amorphous HfO2 with 6.7 OH per 100 Å² of surface, H2O adsorbed on a full inhibitor layer of acetic acid (bound by AcOH + OH* → C2H3O2* + H2O; 6.7 per nm²), surface cell area 1.19 nm² by ωB97M-V//r2SCAN+rVV10 (remark: r2SCAN+rVV10 missed its lab check on layers' densities and losses; one patch of a glass that a learned potential made) → non-dissociative adsorption energy (negative if bound) -0.60 eV
methylated a-SiO2 slab modeling SiOCH, bearing 2.8 Si-CH3 groups and 1.4 OH groups per nm², tricarbonyl(trimethylenemethane)ruthenium adsorbed on a full inhibitor layer of pivalic acid (bound by tBuCOOH + OH* → C5H9O2* + H2O; 0.7 per nm²), surface cell area 1.45 nm² by rev-vdW-DF2//r2SCAN+rVV10 (remark: not checked against measurements; one patch of a glass that a learned potential made; the slab may have a lower form) → non-dissociative adsorption energy (negative if bound) -0.50 eV
bare C54-TiSi2(001), MoCl5 adsorbed on a full inhibitor layer of aniline (bound by aniline → C6H6N* + H*; 4.5 per nm²), less one molecule per cell,, 1.57 nm² cell by r2SCAN+rVV10 (remark: not checked against measurements; the slab has a lower form) → non-dissociative adsorption energy (negative if bound) -2.42 eV
clean ruthenium (0001) surface, TiCl4 adsorbed on a full inhibitor layer of butanethiol (bound by BuSH → C4H9S* + ½ H2; 5.7 per nm²), surface cell area 1.57 nm² by optB88-vdW//r2SCAN+rVV10 (remark: not checked against measurements) → non-dissociative adsorption energy (negative if bound) -0.77 eV
clean molybdenum (110) surface, bis(tert-butylimido)bis(dimethylamido)molybdenum adsorbed on a full inhibitor layer of ethanol (bound by EtOH → C2H5O* + ½ H2; 5.9 per nm²), surface cell area 1.54 nm² by rev-vdW-DF2//r2SCAN+rVV10 (remark: not checked against measurements) → non-dissociative adsorption energy (negative if bound) -0.65 eV
amorphous Si3N4 with 4.3×10¹⁴ cm⁻² NH2 and 4.3×10¹⁴ cm⁻² NH, RuO4 adsorbed on a full inhibitor layer of butyltrihydroxysilane (bound by Si(nBu)(OH)3 + NH2* → SiC4H11O3* + NH3; 3.4 per nm²), less one molecule per cell,, surface cell area 1.16 nm² by rev-vdW-DF2//r2SCAN+rVV10 (remark: not checked against measurements; one patch of a glass that a learned potential made; the reference layer relaxed to a lower form; the slab has a lower form) → non-dissociative adsorption energy (negative if bound) -0.75 eV
amorphous Ta2O5 with 4.7 OH per 100 Å² of surface, pyridine adsorbed, surface cell area 1.27 nm² by optB88-vdW//r2SCAN+rVV10 (remark: not checked against measurements; one patch of a glass that a learned potential made; the slab has a lower form) → non-dissociative adsorption energy (negative if bound) -1.52 eV
Si(110), with one H on each top Si atom, (dimethylamino)trimethylsilane adsorbed, 1.25 nm² cell by optB88-vdW//r2SCAN+rVV10 (remark: not checked against measurements) → non-dissociative adsorption energy (negative if bound) -0.60 eV
clean tungsten (110) surface, isopropoxodimethylaluminium adsorbed on a full inhibitor layer of acetylacetone (enol) (bound by Hacac → C5H7O2* + ½ H2; 2.7 per nm²), less one molecule per cell,, surface cell area 1.48 nm² by optB88-vdW//r2SCAN+rVV10 (remark: not checked against measurements) → non-dissociative adsorption energy (negative if bound) -2.20 eV
clean copper (111) surface, bis(ethylcyclopentadienyl)ruthenium adsorbed, surface cell area 0.88 nm² by r2SCAN+rVV10 → non-dissociative adsorption energy (negative if bound) -1.11 eV
hydroxylated monoclinic ZrO2(-111) facet bearing 4.5 bridging OH groups per square nanometer, tetrakis(dimethylamido)hafnium adsorbed on a full inhibitor layer of (dimethylamino)trimethylsilane (bound by SiMe3(NMe2) + H* → SiC3H9* + C2H7N; 3.0 per nm²), surface cell area 1.33 nm² by ωB97M-V//r2SCAN+rVV10 (remark: not checked against measurements) → non-dissociative adsorption energy (negative if bound) -0.78 eV
amorphous Al2O3 with 7.2 OH per 100 Å² of surface, MoO2Cl2 adsorbed on a full inhibitor layer of ethanol (bound by EtOH + OH* → C2H5O* + H2O; 5.4 per nm²), surface cell area 1.11 nm² by optB88-vdW//r2SCAN+rVV10 (remark: not checked against measurements; one patch of a glass that a learned potential made; the slab has a lower form) → non-dissociative adsorption energy (negative if bound) -0.91 eV
clean cobalt (0001) surface, MoOCl4 adsorbed, surface cell area 0.84 nm² by optB88-vdW//r2SCAN+rVV10 (remark: not checked against measurements; the adsorbed molecule has a nearly broken bond) → non-dissociative adsorption energy (negative if bound) -3.43 eV
clean TiN(100), CF3C2H4SH adsorbed, surface cell area 1.16 nm² by rev-vdW-DF2//r2SCAN+rVV10 (remark: not checked against measurements) → non-dissociative adsorption energy (negative if bound) -0.82 eV